{"formula": "Nb dissolved interstitially in a-SiCN:H with 39% H", "case": "Fermi level at mid-gap", "xc": "HSE06 on r²SCAN geometries", "remark": "not checked against measurements; the glass is a bond-switching model; no lower charge was tried", "most stable charge state [e]": 0.00}
{"formula": "amorphous La2O3 with one added Ir atom", "case": "Fermi level at mid-gap", "xc": "r2SCAN", "remark": "not checked against measurements; a learned potential made the glass", "most stable charge state [e]": 1}
{"formula": "cubic Ge", "sg": "Fd-3m", "case": "substitutional S on the Ge site at the 30° Shockley partial dislocation, Burgers vector 1/6⟨112⟩, line along ⟨110⟩, glide plane (111), core structure: glide set, with its core atoms paired along the line, one defect per 16.1 Å of line", "xc": "HSE06 on r²SCAN geometries", "remark": "not checked against measurements; an electronic state is unsure", "most stable charge state (at the core, Fermi level at mid-gap) [e]": 0.00, "most stable charge state (in the bulk, Fermi level at mid-gap) [e]": 1, "transition level above the bulk valence band (+2/+1, in the bulk) [eV]": 0.33, "transition level above the bulk valence band (+1/0, in the bulk) [eV]": 0.44}
{"formula": "amorphous Sc2O3 with one added K atom", "case": "Fermi level at mid-gap", "xc": "PBEsol on r²SCAN geometries", "remark": "not checked against measurements; a learned potential made the glass", "most stable charge state [e]": 1}
{"formula": "amorphous Zr2Al2O7 with one added Zn atom", "case": "Fermi level at mid-gap", "xc": "r2SCAN", "remark": "not checked against measurements; a learned potential made the glass", "most stable charge state [e]": 2}
{"formula": "Si", "sg": "Fd-3m", "case": "interstitial Ga at the 90° Shockley partial, Burgers vector 1/6⟨112⟩, line along ⟨110⟩, glide plane (111), core structure: glide set, with the double-period reconstruction, one defect per 15.4 Å of line", "xc": "HSE06 on r²SCAN geometries", "remark": "not checked against measurements", "most stable charge state (at the core, Fermi level at mid-gap) [e]": 1, "most stable charge state (in the bulk, Fermi level at mid-gap) [e]": 1}
{"formula": "an extra Mo atom in amorphous SiOₓ with x = 1.75", "case": "Fermi level at mid-gap", "xc": "r²SCAN+rVV10 on r²SCAN geometries", "remark": "not checked against measurements; the glass is a bond-switching model; no lower charge was tried", "most stable charge state [e]": 0.00}
{"formula": "SiC", "sg": "P63mc", "case": "Cl on C's site at the C core of the basal 90° Shockley partial, 4H polytype, Burgers vector 1/3⟨1-100⟩, line along ⟨11-20⟩, glide plane (0001), core structure: glide set, with the double-period reconstruction, one defect per 12.3 Å of line", "xc": "HSE06 on r²SCAN geometries", "remark": "not checked against measurements", "most stable charge state (at the core, Fermi level at mid-gap) [e]": 1, "most stable charge state (in the bulk, Fermi level at mid-gap) [e]": 3, "transition level above the bulk valence band (+2/+1, at the core) [eV]": 1.38, "transition level above the bulk valence band (+1/0, at the core) [eV]": 2.37, "transition level above the bulk valence band (0/-1, at the core) [eV]": 2.46, "transition level above the bulk valence band (+3/+2, in the bulk) [eV]": 1.85}
{"formula": "hexagonal GaN", "sg": "P63mc", "case": "Ti_Ga at a perfect a-type screw dislocation in the basal plane, Burgers vector 1/3⟨11-20⟩, line along ⟨11-20⟩, core structure: shuffle set, in the middle of a six-membered ring, one defect per 12.7 Å of line", "xc": "HSE06 on r²SCAN geometries", "remark": "not checked against measurements", "most stable charge state (at the core, Fermi level at mid-gap) [e]": 1, "most stable charge state (in the bulk, Fermi level at mid-gap) [e]": 1, "transition level above the bulk valence band (+1/0, at the core) [eV]": 2.48}
{"formula": "amorphous La2Si2O7 with one added Ca atom", "case": "Fermi level at mid-gap", "xc": "HSE06 on r²SCAN geometries", "remark": "not checked against measurements; a learned potential made the glass", "most stable charge state [e]": 2}
{"formula": "an extra Ni atom in amorphous HfAl2O5", "case": "Fermi level at mid-gap", "xc": "PBEsol on r²SCAN geometries", "remark": "not checked against measurements; a learned potential made the glass", "most stable charge state [e]": 1}
{"formula": "cubic GaP", "sg": "F-43m", "case": "Ga-site As at a perfect 60° dislocation with Ga core, Burgers vector 1/2⟨110⟩, line along ⟨110⟩, glide plane (111), core structure: glide set, with a 5/7 ring and a single period, one defect per 15.4 Å of line", "xc": "HSE06 on r²SCAN geometries", "remark": "not checked against measurements", "most stable charge state (at the core, Fermi level at mid-gap) [e]": 0.00, "most stable charge state (in the bulk, Fermi level at mid-gap) [e]": 1, "transition level above the bulk valence band (+2/+1, in the bulk) [eV]": 0.80, "transition level above the bulk valence band (+1/0, in the bulk) [eV]": 1.19, "transition level above the bulk valence band (0/-1, in the bulk) [eV]": 2.19}
{"formula": "interstitial Ti in p-OSG (SiCOH), CH3/Si = 2/3", "case": "Fermi level at mid-gap", "xc": "r²SCAN+rVV10 on r²SCAN geometries", "remark": "not checked against measurements; the glass is a bond-switching model; a higher charge may be more stable", "most stable charge state [e]": 1}
{"formula": "interstitial W atom in organosilicate glass (SiCOH) with a single methyl group per Si", "case": "Fermi level at mid-gap", "xc": "PBEsol on r²SCAN geometries", "remark": "not checked against measurements; the glass is a bond-switching model; no lower charge was tried", "most stable charge state [e]": 0.00}